Computed values

Calculations on F9PdTl3Zn2 (No. 164) with hybrid DFT (HSE06) yield a calculated minimum direct band gap of 3.49 eV.